First-principles data

When La2Pt2Cu [C2/m] is calculated with r²SCAN, the width of the hyperbolic region is 0.00 eV and the interband ε2 averaged over 800–2500 nm is 36.

When SrPd7Bi2P2 [C2/m] is calculated with r²SCAN, the width of the hyperbolic region is 0.00 eV and the interband ε2 averaged over 800–2500 nm is 32.

When TiNbS4 [C2/m] is calculated with r2SCAN+rVV10, the width of the hyperbolic region is 0.26 eV and the interband ε2 averaged over 800–2500 nm is 8.0.

We ran r²SCAN on MgNbNi6 [P4/mmm] and found that its width of the hyperbolic region is 0.00 eV and its interband ε2 averaged over 800–2500 nm is 45.

We ran r²SCAN on LaY5Ag6 [Cmmm] and found that its width of the hyperbolic region is 0.00 eV and its interband ε2 averaged over 800–2500 nm is 30.

When Ca3Zn9Si2 [Immm] is calculated with r²SCAN, the width of the hyperbolic region is 0.00 eV and the interband ε2 averaged over 800–2500 nm is 46.

When AgZnSn [I4/mmm] is calculated with r²SCAN, the width of the hyperbolic region is 0.00 eV and the interband ε2 averaged over 800–2500 nm is 50.

When Sc2RuGaC [P4/mmm] is calculated with r²SCAN, the width of the hyperbolic region is 0.00 eV and the interband ε2 averaged over 800–2500 nm is 16.

When CaPdAl [Pbcm] is calculated with r²SCAN, the width of the hyperbolic region is 0.00 eV and the interband ε2 averaged over 800–2500 nm is 34.

We ran r²SCAN on Ni8AlP2 [Immm] and found that its width of the hyperbolic region is 0.00 eV and its interband ε2 averaged over 800–2500 nm is 48.

When SrCa2Zn [P4mm] is calculated with r²SCAN, the width of the hyperbolic region is 0.00 eV and the interband ε2 averaged over 800–2500 nm is 26.

When BaPt2GaSn [P4/nmm] is calculated with r²SCAN, the width of the hyperbolic region is 0.00 eV and the interband ε2 averaged over 800–2500 nm is 38.

We ran r²SCAN on BaRhAl11 [C2/m] and found that its width of the hyperbolic region is 0.00 eV and its interband ε2 averaged over 800–2500 nm is 68.

We ran r²SCAN on LaAu2Al3 [P6/mmm] and found that its width of the hyperbolic region is 0.00 eV and its interband ε2 averaged over 800–2500 nm is 33.

We ran r²SCAN on Mg2Ga4Ge [I4/mmm] and found that its width of the hyperbolic region is 0.00 eV and its interband ε2 averaged over 800–2500 nm is 47.

When Pd7P2Te [I4/mmm] is calculated with r²SCAN, the width of the hyperbolic region is 0.00 eV and the interband ε2 averaged over 800–2500 nm is 40.

When Sc2IrPd3Sn4 [P-4m2] is calculated with r²SCAN, the width of the hyperbolic region is 0.00 eV and the interband ε2 averaged over 800–2500 nm is 35.

When ThAu2 [P6/mmm] is calculated with r²SCAN, the width of the hyperbolic region is 0.00 eV and the interband ε2 averaged over 800–2500 nm is 38.

We ran r²SCAN on Y3MgIr2PdZn2 [Amm2] and found that its width of the hyperbolic region is 0.00 eV and its interband ε2 averaged over 800–2500 nm is 42.

We ran r²SCAN on LaNiZn2 [R3m] and found that its width of the hyperbolic region is 0.00 eV and its interband ε2 averaged over 800–2500 nm is 44.

We ran r²SCAN on Sr2Cu15Ga2 [R-3m] and found that its width of the hyperbolic region is 0.00 eV and its interband ε2 averaged over 800–2500 nm is 55.

We ran r²SCAN on SrIrO3 [R-3c] and found that its width of the hyperbolic region is 0.00 eV and its interband ε2 averaged over 800–2500 nm is 4.7.

We ran r²SCAN on Au5In4 [C2/m] and found that its width of the hyperbolic region is 0.00 eV and its interband ε2 averaged over 800–2500 nm is 55.

We ran r²SCAN on ScMnAl5 [P4/mmm] and found that its width of the hyperbolic region is 0.00 eV and its interband ε2 averaged over 800–2500 nm is 41.